Computed values

Calculations on tetragonal LaAu4 in I4/mmm, #139 with DFT (r2SCAN) yield a lowest Γ-point phonon frequency excluding acoustic modes (imaginary reported as negative) of 23.72 cm^-1.
Calculations on Cd2HgSTe2 in Imm2 with hybrid DFT (HSE06) yield a computed min. direct gap of 0.887 eV.
With hybrid DFT (HSE06), we obtain for orthorhombic Rb2CuAuC4 in Pmmm, #47 a lowest Γ-point phonon frequency excluding acoustic modes (imaginary reported as negative) of 25.30 cm^-1.
Calculations on tetragonal KCdCl2Br in P4/mmm, #123 with hybrid DFT (HSE06) yield a computed band-gap energy of 2.67 eV.
Calculations on tetragonal Cu2GeSiAs4 in I-42m, #121 with DFT (PBEsol) yield a lowest Γ-point phonon frequency excluding acoustic modes (imaginary reported as negative) of 79.19 cm^-1.
Calculations on trigonal LaTiBiO6 in P312, #149 with SCAN (remark: doubtful) yield a direction-averaged hole mass m_h (harmonic mean) of 3.589 m0.
With DFT (PBEsol), we obtain for rhombohedral GaInAs2 in R-3m, #166 an in-plane ρ_0 × λ (⊥ c) of 7.954 10⁻¹⁶ Ω m² and a ρλ along the c-axis of 7.886 10⁻¹⁶ Ω m².
With DFT (PBEsol), we obtain for Ru2PdPtO8 in Immm a lowest Γ-point phonon frequency excluding acoustic modes (imaginary reported as negative) of -64.48 cm^-1.
Calculations on tetragonal Mg2CdHgSe4 in I-4, #82 with SevenNet-0 (machine-learned potential) yield a formation energy per atom of -0.82 eV atom⁻¹.
With rev-vdW-DF2, we obtain for trigonal Cs3HF2 in P-3m1, #164 a CBM effective mass of 0.47 m0.
Calculations on wurtzite BP in P63mc (-1.2% uniaxial strain along [0001]) with MACE-MPA-0 (machine-learned potential) yield an energy relative to the unstrained structure of 1.848 meV per atom and an axial stress under uniaxial loading (tensile positive) of -4.207 GPa.
With DFT (r2SCAN), we obtain for orthorhombic Sn2Pb2CGe3 in Pmm2, #25 an a-axis lattice constant of 4.158 Å, a unit cell dimension b of 4.255 Å, a c-axis length of 12.07 Å, a density of 6.855 g cm⁻³ and a mean nearest-neighbour (NN) spacing of 2.541 Å.
Calculations on trigonal Al3BAs3Sb in P3m1, #156 (lattice fixed to that of Al3BP3Sb) with OFR2 yield a DOS within ~0.2 eV of E_F of 0.124 states/eV per atom.
Experiment gives MoP (hexagonal, P-6m2) a density of 7.34 g/cm³ (298 K). With DFT (r2SCAN), we obtain for orthorhombic MoP in Cmcm, #63 a density of 7.529 g cm⁻³, a mean nearest-neighbour (NN) spacing of 2.393 Å, an a-axis lattice constant of 3.148 Å, a unit cell dimension b of 8.493 Å, a c-axis length of 4.189 Å and an average distance from the P site to its 2 nearest neighbors of 2.412 Å.
Calculations on tetragonal BaZnAl3 in I-4m2, #119 with hybrid DFT (HSE06) yield a lowest Γ-point phonon frequency excluding acoustic modes (imaginary reported as negative) of 88.68 cm^-1.
Calculations on Ba2Al4Si3As in P-4m2 with DFT (PBEsol) yield an elastic stiffness coefficient c33 of 121.8 GPa, an elastic stiffness coefficient c44 of 39.84 GPa, a ν (Hill average) of 0.281, an aggregate compressional wave velocity V_P of 5.067 km s⁻¹, a v_t (polycrystal) of 2.796 km s⁻¹ and a Debye temperature from elastic wave velocities of 332.5 K.
With r2SCAN+rVV10, we obtain for trigonal ZrMoS2Te2 in P3m1, #156 an a-axis lattice constant of 3.546 Å, a c-axis length of 13.21 Å, a density of 5.849 g cm⁻³ and a mean nearest-neighbour (NN) spacing of 2.604 Å.
Calculations on orthorhombic Nb2PtAl3 in Cmmm, #65 with HISS (remark: without LO-TO splitting) yield a maximum zone-center phonon frequency (no LO-TO splitting) of 353 cm^-1.
Calculations on rhombohedral Ba2SrSc4O9 in R-3m, #166 with DFT (PBEsol) yield a Debye temperature from elastic wave velocities of 499.1 K.
Calculations on orthorhombic HfSi2GeSe8 in Cmm2, #35 with DFT (LDA) (remark: doubtful: it includes the strain energy of another functional's geometry) yield a formation energy per atom of -0.30 eV atom⁻¹.
With DFT (PBEsol), we obtain for cubic Rb2CaZnF6 in Fm-3m, #225 a lowest Γ-point phonon frequency excluding acoustic modes (imaginary reported as negative) of 54.25 cm^-1, an average high-frequency dielectric constant of 2.330, an average lattice thermal conductivity at 300 K of 1.646 W/m·K, a Tr(κ_L)/3 at 300 K with zero isotopic mass variance of 1.650 W/m·K, an isotropically averaged refractive index n(λ → ∞) of 1.526 and a birefringence (n_e − n_o) of 0.000.
With MACE-MPA-0 (machine-learned potential), we obtain for monoclinic CsAgCdO2 in C2/m, #12 a volume per atom of 23.0 Å³/atom.
With DFT (PBEsol), we obtain for monoclinic SrCa5O6 in C2/m, #12 a lowest Γ-point phonon frequency excluding acoustic modes (imaginary reported as negative) of 150.9 cm^-1, an average high-frequency dielectric constant of 3.864, an average lattice thermal conductivity at 300 K of 7.857 W/m·K, a Tr(κ_L)/3 at 300 K with zero isotopic mass variance of 7.931 W/m·K and an isotropically averaged refractive index n(λ → ∞) of 1.966.
With hybrid DFT (HSE06), we obtain for CoSc2 in I4/mcm (remark: without LO-TO splitting) a maximum zone-center phonon frequency (no LO-TO splitting) of 257 cm^-1.